Computed values

| Compound | Space group | Method | Theoretical E$_g$ [eV] |
|---|---|---|---|
| Nb8 O32 Sc1 Y7 | C2, no. 5 | r²SCANh | 4.98 |